Simulation summary

r2SCAN meta-GGA run on tetraindium triselenide (#58), applied [010]–[001] shear of +3.6% finished: calculated smallest direct gap = 0.486 eV; vs experimental value: unstrained In4Se3 (Pnnm): band gap = 0.65 eV